First-principles data

Calculations on MnNb$_7$S$_4$ in P4mm with r2SCAN+rVV10 yield a max. atomic moment of 3.39 Bohr magnetons, a μ_0M_s of 0.14 T, a magnitude of the spin polarisation P at the Fermi energy of 25 % and an energy by which FM order is favored over the best competing order of 5 meV per magnetic atom.

With r2SCAN meta-GGA, we obtain for Pd$_8$Si in C2/m (remark: the magnetic order is undecided) a max. atomic moment of 0.24 Bohr magnetons, a μ_0M_s of 0.06 T, a magnitude of the spin polarisation P at the Fermi energy of 38 % and an energy by which FM order is favored over the best competing order of 0.0 meV per magnetic atom.

Calculations on AlNbIrTe$_5$ in P6$_3$mc with r2SCAN+rVV10 (remark: the magnetic order is undecided) yield a max. atomic moment of 0.55 Bohr magnetons, a μ_0M_s of 0.04 T, a magnitude of the spin polarisation P at the Fermi energy of 73 % and an energy by which FM order is favored over the best competing order of 0.0 meV per magnetic atom.

With r2SCAN+rVV10, we obtain for NdFeTe$_3$ in P4/nmm (remark: 4f moments left out) a max. atomic moment of 3.18 Bohr magnetons, a μ_0M_s of 0.00 T, a magnitude of the spin polarisation P at the Fermi energy of 0.00 % and an energy by which FM order is favored over the best competing order of -272 meV per magnetic atom.

With r2SCAN+U+rVV10, we obtain for FeMoCl$_6$ in P$\bar{6}$2m a max. atomic moment of 4.03 Bohr magnetons, a μ_0M_s of 0.00 T and an energy by which FM order is favored over the best competing order of -94 meV per magnetic atom.

With r2SCAN+rVV10, we obtain for CuWNO$_6$ in P2$_1$/c a max. atomic moment of 0.68 Bohr magnetons, a μ_0M_s of 0.03 T and an energy by which FM order is favored over the best competing order of -2 meV per magnetic atom.

With r2SCAN meta-GGA, we obtain for ScCo$_2$BeB$_2$ in P6/mmm a max. atomic moment of 0.53 Bohr magnetons, a μ_0M_s of 0.00 T, a magnitude of the spin polarisation P at the Fermi energy of 0.00 % and an energy by which FM order is favored over the best competing order of -7 meV per magnetic atom.

With r2SCAN+U+rVV10, we obtain for NiFe$_2$Cl$_6$ in P2/m a max. atomic moment of 3.51 Bohr magnetons, a μ_0M_s of 0.00 T and an energy by which FM order is favored over the best competing order of -16 meV per magnetic atom.

Calculations on Sr$_2$NiRhO$_6$ in I4/m with r2SCAN+U yield a max. atomic moment of 1.66 Bohr magnetons, a μ_0M_s of 0.00 T and an energy by which FM order is favored over the best competing order of -17 meV per magnetic atom.

With r2SCAN+U, we obtain for Cr(SO4)F in C2/c a max. atomic moment of 2.39 Bohr magnetons, a μ_0M_s of 0.00 T and an energy by which FM order is favored over the best competing order of -4 meV per magnetic atom.

Calculations on BaNi$_2$HfO$_6$ in Pm with r2SCAN+U (remark: the magnetic order is undecided) yield a max. atomic moment of 1.44 Bohr magnetons, a μ_0M_s of 0.00 T, a magnitude of the spin polarisation P at the Fermi energy of 0.00 % and an energy by which FM order is favored over the best competing order of -2 meV per magnetic atom.

Calculations on Fe2TiAl in Fm-3m with DFT (PBEsol) yield a max. atomic moment of 0.57 Bohr magnetons, a μ_0M_s of 0.22 T, a magnitude of the spin polarisation P at the Fermi energy of 83 % and an energy by which FM order is favored over the best competing order of 19 meV per magnetic atom. When Fe2TiAl (phase not stated) is measured, the saturation moment per atom is 0.0275 μB (4.2 K).